{"compound": "HfO2 on Al2O3 (both amorphous)", "system": "Hf atom (bonded to 6 O at 2.07 to 2.26 Å and 1 Al at 3.10 Å; 2.1 Å from the defect's centre; 1.4 Å into the amorphous HfO2 from the interface) at an O vacancy (charge 0; 0.1 Å into the amorphous Al2O3 from the interface) in a stack", "method": "HSE06", "remark": "one small model of the interface; a lower structure may be missing", "intrinsic-atomic-orbital (IAO) charge of Hf (ground state) [e]": 1.45}
{"compound": "HfO2 on InGaZn4O7 (both amorphous)", "system": "Hf atom (bonded to 5 O at 1.98 to 2.11 Å; 3.2 Å from the defect's centre; 1.0 Å into the amorphous HfO2 from the interface) at an O vacancy with added 2 H (charge +2; 1.4 Å into the amorphous InGaZn4O7 from the interface) in a stack", "method": "HSE06", "remark": "one small model of the interface; includes a wider rearrangement of the stack; atoms move off their sites", "intrinsic-atomic-orbital (IAO) charge of Hf (ground state) [e]": 1.48}
{"compound": "m-HfO2(001) on a-SiO2", "system": "Hf atom (bonded to 5 O at 1.96 to 2.40 Å; 1.8 Å from the defect's centre; 1.3 Å into the monoclinic HfO2 from the interface) at an O vacancy (charge -2; 2.5 Å into the monoclinic HfO2 from the interface) in a stack", "method": "HSE06", "remark": "one small model of the interface", "intrinsic-atomic-orbital (IAO) charge of Hf (ground state) [e]": 1.03}